{"formula": "clean Cu(111) surface", "case": "reaction Hf(MeCp)2Me2 → Hf(MeCp)2Me* + Me* (Hf(MeCp)2Me2 = dimethylbis(methylcyclopentadienyl)hafnium), A = 1.48 nm² per cell", "xc": "r2SCAN+rVV10", "remark": "not checked against measurements", "adsorbed-product state energy with respect to the isolated reactants [eV]": -1.13}
{"formula": "bare cubic TaN(100), distorted", "case": "inhibitor layer of bis(dimethylamino)dimethylsilane (bound by SiMe2(NMe2)2 → SiC4H12N* + C2H6N*), A = 1.54 nm² per cell", "xc": "optB88-vdW//r2SCAN+rVV10", "remark": "r2SCAN+rVV10 missed its lab check on layers' densities and losses; its electronic state is in doubt", "incremental reaction energy per molecule from 0 to 0.6 molecules per nm² [eV]": -2.48}